DFT results

Q: What does r2SCAN+rVV10 give for orthorhombic CdP2?
A: The volumetric mass density is 4.19 g/cc, the E_compound − E_competing phases is -29 meV per atom and the atomisation energy per atom is 2.99 eV/atom.
Experiment gives it a density of 4.19 g/cm³ (α, single crystal, directly measured density).

Task: estimate the DFT (r2SCAN) result for LiLa2VO6 (space group No. 14).
Answer: volumetric mass density 6.13 g/cc, E_compound − E_competing phases 53 meV per atom and atomisation energy per atom 6.31 eV/atom